Simulation summary

## YRh3Si2 in P6/mmm, r2SCAN structure
DFT-HSE06 results
product ρλ of resistivity and mean free path (constant mean free path, along a): 42.6 ×10⁻¹⁶ Ω m²
product ρλ of resistivity and mean free path (constant mean free path, along c): 7.33 ×10⁻¹⁶ Ω m²
product ρλ of resistivity and mean free path (constant mean free path, from the conductivity's mean over directions): 16.4 ×10⁻¹⁶ Ω m²

## CO adsorbed on Ni-terminated δ-Ni2Si(100) (axes b < a < c)
RPBE//rev-vdW-DF2 results
remark: the same calculation in rev-vdW-DF2 missed its lab check
adsorption energy (negative if bound): -1.50 eV
formation energy (against CH4(g), H2O(g) and H2(g)): 1.21 eV